Calculated properties

Rb2Pd3Se4 [Fmmm] by r2SCAN+rVV10 -> E_f -0.81 eV/atom
LuCoC [P4_2/mmc, no. 131] by DFT-r2SCAN -> E_f -0.39 eV/atom
TiTaTe4 [P2/m] by r2SCAN+rVV10 -> E_f -0.60 eV/atom
LuAsO3 [R-3] by DFT-PBE -> E_f -2.30 eV/atom
La3Bi5O8Te4 [Cm, no. 8] by r2SCAN+D4 -> E_f -1.88 eV/atom
Be2PN3 [Cmc2_1, no. 36] by DFT-r2SCAN -> E_f -1.17 eV/atom
Li2Rh4ZnGa [P4/mmm, no. 123] by DFT-r2SCAN -> E_f -0.38 eV/atom
CdVO3 [R-3c, no. 167] by DFT-r2SCAN -> E_f -2.07 eV/atom
FeCoSi2 [P2_1, no. 4] by DFT-PBE -> E_f -0.56 eV/atom
Rb2PdI5 [C2/m, no. 12] by DFT-r2SCAN -> E_f -0.97 eV/atom
LiBaLaWO6 [R3] by DFT-r2SCAN -> E_f -2.97 eV/atom
Li3Hf4As5 [R-3m], no spin by DFT-r2SCAN -> E_f -0.96 eV/atom
CaGd2TlN [P4/mmm] by DFT-r2SCAN -> E_f -1.00 eV/atom
TaMoReB6 [P3m1], no spin by DFT-r2SCAN -> E_f -0.50 eV/atom
ThSbTe [P4/nmm, no. 129] by DFT-r2SCAN -> E_f -1.22 eV/atom
LiTl2VCl6 [P-3m1] by r2SCAN+U+rVV10 -> E_f -1.51 eV/atom
K2Hf4O9 [R-3m, no. 166] by DFT-r2SCAN -> E_f -3.33 eV/atom
AgAu3I4 [C2/m, no. 12] by r2SCAN+rVV10 -> E_f -0.08 eV/atom
La2Ni2Sn [Immm] by DFT-r2SCAN -> E_f -0.53 eV/atom
SrCrSb [P4/nmm, no. 129] by DFT-r2SCAN -> E_f -0.70 eV/atom
BaAlO(BO3) [P2_12_12_1, no. 19] by DFT-r2SCAN -> E_f -3.09 eV/atom
MnFe2IrPt2 [P4/mmm] by DFT-PBE -> E_f -0.26 eV/atom
MoSeI [F-43m, no. 216] by r2SCAN+rVV10 -> E_f -0.60 eV/atom
La2Ir2Zn [Immm, no. 71] by DFT-r2SCAN -> E_f -0.72 eV/atom